{"compound": "HF adsorbed on an α-cristobalite SiO₂(101) slab carrying 4.9 NH₂ per nm²", "system": "undissociated, 0.61 molecules/nm²", "method": "CCSD(T)-corrected RPA+rSE//r2SCAN+rVV10", "remark": "not checked against measurements; the surface is metastable, as it has a lower form", "adsorption energy E_ads (negative = exothermic) [eV]": -0.59}
{"compound": "[Pd(NH₃)₃(H₂O)]²⁺(aq)", "system": "square-planar geometry, singlet state", "method": "B3LYP-D4/C-PCM with 12 explicit outer waters", "dav(Pd–N_ammine) [Å]": 2.052, "mean palladium–oxygen distance for inner-sphere water ligands [Å]": 2.062, "count of donated hydrogen bonds to outer-sphere water": 6, "count of accepted hydrogen bonds from outer-sphere water": 1}
{"compound": "an O vacancy in a stack of monoclinic HfO2(010) between TiN(001) electrodes with 3.7 more O per nm²", "system": "4.3 Å from the electrode's outer plane at interface 2, in the monoclinic HfO2, at a site bonded to 4 Hf, 9.4×10¹³ per cm²", "method": "r2SCAN meta-GGA", "remark": "one site in one model; includes a wider rearrangement of the stack; only its sign was checked against measurements", "electron injection barrier shift (positive = EWF increase) [eV]": -0.22}
{"compound": "GaInO₄Zn", "space_group": "P2/m", "system": "rhodium-for-gallium substitution (RhGa), cation-ordered cell, M = 0 μB at charge +2, M = 1 μB at charge +1", "method": "HISS + one-dimensional multiphonon theory with HSE06 coupling", "remark": "from an extrapolated curve; other routes probably dominate; depends on where the coupling is taken; such values missed their lab check badly, and real capture can be far faster", "σn (direct multiphonon, 300 K, q = +2) [cm²]": 3.6e-22}
{"compound": "Ag_Pt defect in a free-standing 1T-PtSe₂ monolayer", "method": "HSE06 hybrid DFT", "remark": "such values missed their lab check", "trap level Et − Ev (0/-) [eV]": 1.11, "trap depth Ec − Et (0/-) [eV]": 0.87, "ε(0/-1) − E_vac [eV]": -5.02}
{"compound": "bare Ir(111)", "system": "surface Ir atom (bonded to 9 Ir, and to O of the adsorbate; level with the adsorbate-free surface's top heavy atom) beside intact adsorbed H2O, coverage 0.98 per nm²", "method": "PBEsol ΔSCF on r2SCAN+rVV10 geometries", "Fermi-referenced Ir 4f7/2 XPS binding energy calibrated to a single measured peak [eV]": 60.64, "Ir 4f7/2 core-level shift with respect to the substrate line [eV]": -0.17}
{"compound": "gas-phase ion-pair formation e⁻ + InMe2(CH2SiMe3) → InMe(CH2SiMe3)⁺ + CH3⁻ + e⁻", "method": "r2SCAN-D4//ωB97X-D3(BJ)", "remark": "not checked against measurements", "0 K thermochemical limit for the reaction [eV]": 8.20}
{"compound": "gas-phase dissociation Cu(OMe)2⁺ → Cu(OMe)⁺ + OCH3", "method": "ωB97M-V//ωB97X-D3(BJ)", "remark": "not checked against measurements; a ground state's spin is unsure", "energy of dissociation at 0 K [eV]": 2.04}
{"compound": "the aqueous cleavage of the In-O bond of [In(OH)3-OSi(OH)3]⁻ (a cluster model of a silicate of In) by water", "system": "3 further explicit waters, in pure water, hydrolysis", "method": "LC-ωPBE-D3(BJ)/SMD//B3LYP-D4", "remark": "this method missed its lab check; the metal has fewer neighbors than in many solids, so may react far more easily than its film; the metal may hold too few waters; ωB97M-V's barriers on metals are below measured ones; forms with a further bridge, which can be much lower, were left out", "Δ‡G at 25 °C (greatest increase from the reactants or any preceding local minimum) [kJ/mol]": 24.0, "log10 of the per-bond transition state theory rate in s⁻¹ at 25 °C in pure H2O": 8.6}
{"compound": "Mo_Ru at the Σ5 (310)[001] STGB of CsCl-type RuAl", "system": "one impurity atom per 0.84 nm²", "method": "DFT (PBEsol)", "remark": "not checked against measurements", "solute-induced change in the work of separation per solute atom in the Rice-Wang model, lowest-energy site on either fracture surface (negative = embrittling) [eV]": -0.26}
{"compound": "CH₃C(N)N(a) → CH₃CN(a) + N(a) on the Co(0001) facet", "method": "rev-vdW-DF2", "remark": "the program warned about an electronic state", "transition-state C–N bond length for the bond being broken [Å]": 1.96, "magnitude of the imaginary frequency at the transition state in the rigid-slab approximation [1/cm]": 399, "Bader charge on the adsorbate in the transition state (net) [e]": -1.22, "ZPE correction to the forward barrier [eV]": -0.06}
{"compound": "ordered Si₀.₅Ge₀.₅", "space_group": "F-43m", "system": "Ge primary knock-on atom (PKA), 4-fold coordinated by Si, 144 atoms in the cell, 0 K, knock-on direction ≈3° from [100] and 52° from an outward bond vector, Si atom 4.2 Å ahead and 1.8 Å off that line, one run with recoil energy 17.2 eV", "method": "r2SCAN meta-GGA", "remark": "not checked against measurements", "excess potential energy ΔE_pot over the pristine lattice at the trajectory's highest-energy snapshot [eV]": 14.87}